{"compound": "amorphous Ga2O3", "system": "O atom (bonded to 3 Ga; 2.81 Å from the defect) at interstitial H (charge -1; as H on metal; nearest metals Ga at 1.6 Å, Ga at 2.0 Å, Ga at 2.7 Å, Ga at 2.9 Å and Ga at 2.9 Å)", "method": "r2SCAN", "remark": "not checked against measurements; a learned potential made the glass; usually not the lowest form at this charge; without the cell's charged background, about 0.2 eV higher per unit of positive charge; with the core hole its sign may differ", "initial-state O 1s core-level binding energy shift relative to the O average in the defect-free film [eV]": -0.12, "defect-induced initial-state shift in the O 1s binding energy of the same atom [eV]": -0.19}
{"compound": "amorphous In-Ga oxide (In:Ga = 1:2)", "system": "O atom (neighbours Ga at 1.86 Å (which has 4 O), Ga at 1.88 Å (4 O), Ga at 1.96 Å (5 O); 2.95 Å from the defect) at an O vacancy holding one H (charge -1; as H on metal; the missing O was bonded to 3 Ga; nearest metals Ga at 1.9 Å, Ga at 2.1 Å, Ga at 2.4 Å, Ga at 2.7 Å and Ga at 3.4 Å)", "method": "LAK ΔSCF on r2SCAN geometries", "remark": "not checked against measurements; a learned potential made the glass; it may ionize in a larger cell; metals trap two of the electrons, and in HSE06 such forms are almost never as stable as charge +1; without the cell's charged background, about 0.2 eV higher per unit of positive charge", "O 1s XPS binding energy shift vs. the mean over O atoms in the defect-free film [eV]": 0.67}
{"compound": "tetragonal (P4mm) BaTiO3(001) sandwiched between short-circuited Pt(001) electrodes", "system": "film of 17 cation planes ending in TiO2, fcc Pt taking the film's in-plane lattice, abrupt single-domain model, one complete Sn layer replacing the outermost cations at the top interface, top interface at the head of P", "method": "RPBE on r2SCAN+rVV10 geometries", "remark": "not checked against measurements", "E⊥ in the film (normal to the film plane, negative if opposing P) [MV/cm]": 3.0}
{"compound": "extra O atom at an interstitial site near the amorphous HfO2/amorphous In2O3 interface", "system": "inside the amorphous HfO2 film, 2.5 Å off interface 1, +2 state bonded to 2 hafnium and 1 oxygen, -2 state bonded to 3 hafnium", "method": "r2SCAN", "remark": "one site in one model; the defect moves or rebonds away from this site; the same calculation in HSE06 missed its lab check", "effective correlation energy U for defect charge q = 0 [eV]": 0.69}
{"compound": "one H2O molecule on free-standing graphene with a six-atom pore (one ring)", "system": "split apart and chemisorbed", "method": "rev-vdW-DF2 on r2SCAN+rVV10 geometries", "remark": "one such state, which may not be the lowest", "largest opposing on-site moment, absolute value inside the PAW augmentation sphere [μB]": 0.52, "maximum local moment magnitude, PAW-sphere integrated [μB]": 0.52}
{"compound": "interstitially incorporated Sb in amorphous TiB2", "system": "seeded in the largest open-volume sites and relaxed, site-averaged", "method": "PBEsol on r2SCAN geometries", "remark": "the same calculation in r2SCAN missed its lab check; a learned potential made the glass; the glass settled further at some sites; other atoms move most in some hops; single hops understate the barrier to diffusion", "lowest single-hop migration barrier [eV]": 3.60}
{"compound": "*CHCHCHCHCH + *O → *CHCHCHCHC + *OH on Pt(111)", "method": "harmonic transition-state theory on optB88-vdW//rev-vdW-DF2", "remark": "the same calculation in rev-vdW-DF2 missed its lab check on barriers", "log₁₀(k1/s⁻¹), forward step, per site with θ = 1 for each adsorbed reactant, T = 200 °C": 0.5, "log₁₀(k1/s⁻¹), forward step, per site with θ = 1 for each adsorbed reactant, T = 300 °C": 2.7, "log₁₀(k1/s⁻¹), forward step, per site with θ = 1 for each adsorbed reactant, T = 400 °C": 4.3, "lg(k_rev/s⁻¹) at 300 °C, site-normalised, unit coverages": 2.1}
{"compound": "cyclo[CH2CH2CHCHCH2CHCHCH](ads) + O(ads) → cyclo[CH2CHCHCH2CHCHCHCH](ads) + OH(ads) on Rh(100)", "method": "harmonic transition-state theory on RPBE//rev-vdW-DF2", "log₁₀(k1/s⁻¹), forward step, per site with θ = 1 for each adsorbed reactant, T = 200 °C": 4.5, "log₁₀(k1/s⁻¹), forward step, per site with θ = 1 for each adsorbed reactant, T = 300 °C": 5.9, "log₁₀(k1/s⁻¹), forward step, per site with θ = 1 for each adsorbed reactant, T = 400 °C": 6.8, "lg(k_rev/s⁻¹) at 300 °C, site-normalised, unit coverages": 1.2}
{"compound": "the aqueous oxidation of the Ge-Si bond of GeH(SiH3)2-SiH3 (a cluster model of SiGe) by H2O2 with HF", "system": "3 further explicit waters, etchant at 1 mol/L, its parts already together, multistep oxidation", "method": "LC-ωPBE-D3(BJ)/SMD//B3LYP-D4", "remark": "this method missed its lab check", "Gibbs free energy of association of the separated reactants into the reactant complex at 25 °C [kJ/mol]": 22.1, "G_rel (intermediate, scissile bond intact, 25 °C, zero at separated reactants) [kJ/mol]": 116.5, "Gibbs energy of the second transition state relative to the separated reactants (Ge-O forms, Ge-Si breaks, O-O breaks and 2 H transfers, 25 °C) [kJ/mol]": 143.7, "G_rel of the product complex (25 °C, reference: infinitely separated reactants) [kJ/mol]": -389.9}
{"compound": "diamond cubic Si", "system": "Sb-vacancy complex (V_Si–Sb_Si), most stable geometry for each charge state", "method": "HSE06", "remark": "the spin is unsure", "relaxation volume ΔV_rel of the -1 charge state, Fermi energy at the valence band edge [Å³]": -12.0, "relaxation volume in charge state -1 with the Fermi level at the conduction band minimum [Å³]": -9.2, "sensitivity of the defect formation energy to biaxial tensile strain in the (001) plane, charge state -1, electron chemical potential at the VBM [meV/%]": 92, "lowest slope of formation energy vs. tensile strain among defect orientations, uniaxial stress along [110], charge -1, Fermi level at the valence band maximum [meV/%]": -38, "upper limit over orientations of the formation energy vs. tensile strain slope, uniaxial stress along [110], charge -1, Fermi energy at the valence band edge [meV/%]": 124}
{"compound": "a single Pd adatom on monolayer h-BN", "method": "r2SCAN+rVV10", "shortest interatomic distance to B at the top of the lowest hopping barrier [Å]": 2.18, "height above the topmost atom of the clean surface at the saddle point of the lowest-barrier hop [Å]": 2.18, "QTAIM (Bader) charge at the saddle point of the lowest-barrier hop [e]": 0.06, "unsigned Hirshfeld spin moment of the adatom in the transition state for the easiest hop [μB]": 0.00}
{"compound": "Pd2Si", "space_group": "P-62m", "system": "vacancy-mediated migration of Pt, on the Pd sublattice, in a pair with one Pd vacancy", "method": "PBEsol on r2SCAN geometries", "remark": "not checked against measurements", "vacancy–solute binding energy, positive for attraction [eV]": 0.11}